compound, system, method, remark, result
"AlMe2Cl adsorbed on fluorinated bixbyite Y2O3(111), with 3.1 bridging F per nm²", "intact molecule, surface coverage 0.52 nm^-2", RPBE-D3//r²SCAN+rVV10, "not checked against measurements; counts from the monomer, though the vapour can be largely dimers", adsorption energy E_ads (negative = exothermic) -2.50 eV
gaseous GeMe3(OiPr), name: isopropoxytrimethylgermane, ωB97X-D3(BJ), -, zero point energy (ZPE) 5.692 eV
Ge(100)-(2×1):H with one H bonded to each Ge of every dimer, "band of the Ge-H stretch of GeH bonded to three Ge (one mode per cell) at the reacting site before the step Ge-H* + HfCl4 → Ge-Cl* + HfHCl3, supercell cross-section 1.3 nm²", rev-vdW-DF2, not checked against measurements, surface-normal component of the infrared intensity per cell 24 km/mol
"Cl/Si(001)-(2×1), Cl-covered everywhere but the reaction site", "reaction Ga(C2H5)3(g) → Ga(C2H5)2* + C2H5* (dissociative adsorption) at the two atoms of one dimer (bare Si and bare Si), periodic surface cell, 2.36 nm²", HSE06-D3(BJ)//r²SCAN+rVV10 with a ωB97M-V cluster correction, not checked against measurements, "energy of reaction, from isolated reactants to product -3.06 eV"
elementary step CHC(O)CCO* + * → CHC(C)O* + CO* on Ir(211), -, rev-vdW-DF2, this method missed its lab check, transition-state energy relative to the adsorbed reactant 0.51 eV
H-passivated 4H-SiC(0001) with one H per top-layer Si atom, "band of the Si-H stretch of SiH bonded to three C (3 modes per cell) at the reacting site after the step Si-H* + SiMe3(NMe2) → Si-SiMe3* + HNMe2, supercell cross-section 1.0 nm²", DFT (PBEsol), the product may have lower forms, avg. bond length (stretching bonds) 1.493 Å
"amorphous multicomponent oxide with In, Ga and Zn cations in a mole ratio of 4:2:3", "O atom (bonded to 1 In and 3 Zn at 1.98 to 2.16 Å), quenched, defect-free, sample ID 4", r²SCAN with semicore states, "such values missed their lab check; a learned potential made the glass; the sign means little, as η is near 1", ¹⁷O quadrupole coupling constant (C_Q) 2.27 MHz
gas-phase dissociation BMe2(AsH3) → BMe(AsH3) + CH3, -, CCSD(T)//ωB97X-D3(BJ), not checked against measurements; a ground state's spin is unsure; the neutral has a lower form, 0 K bond dissociation energy 3.50 eV
gaseous pentamethylcyclopentadiene (C5Me5H), "C atom (bonded to 3 H and C; C-C 1.49 Å; the higher in binding energy of 2 such; one of 2 alike), isolated molecule", r²SCAN+rVV10, -, bonded C–H distance 1.09 Å
"slab model of the orthorhombic Pca21 HfO2 (101) surface (free-standing, 12 cation layers)", "polar c axis, F⁻ adsorption on the positive face and F-for-O substitution on the negative face, 1 of each per 36 Å² surface cell", r²SCAN+rVV10, not checked against measurements, ECN of cation layer 1 from the P+ surface 5.2; ECN of cation layer 2 from the P+ surface 6.7; ECN of cation layer 3 from the P+ surface 6.8; ECN of cation layer 4 from the P+ surface 6.7; ECN of cation layer 5 from the P+ surface 6.8; ECN of cation layer 6 from the P+ surface 6.8
the aqueous equilibrium [TeCl(OH)3(H2O)2] + Cl⁻ + H⁺ ⇌ [TeCl2(OH)2(H2O)] + 2 H2O, -, LC-ωPBE-D3(BJ)/SMD//B3LYP-D4 with no outer waters and a literature proton hydration energy, "not checked against measurements, and ωB97M-V/SMD's mean absolute error on binding constants is 8.1 log units", log_10 K (25 °C) 8.2
amorphous SiO2 with 4.1 OH per nm², "reaction O-H* + Mo(C6H6)2 → O-Mo(C6H6)(C6H6·H)* at a full inhibitor layer of acetic acid (bound by AcOH + OH* → C2H3O2* + H2O; 3.4 per nm²), 1.45 nm² cell", HSE06-D3(BJ)//r²SCAN+rVV10, not checked against measurements; a structure isn't fully relaxed; one patch of a glass that a learned potential made; the slab has a lower form, "transition-state energy relative to the separated reactants 2.22 eV; inhibitor-induced shift in transition-state energy (inhibited minus uninhibited surface, each at its best site) 2.07 eV; final-state energy with products adsorbed, relative to reactants at infinite separation 1.45 eV"